crystal; space group; functional; remark; alloy formation enthalpy from the Cmc21 parent compounds Hg2MgO3 and Cd2MgO3 [meV per atom]
Cd3HgMg2O6; P1; HSE06; doubtful: it includes the strain energy of another functional's geometry; -1.316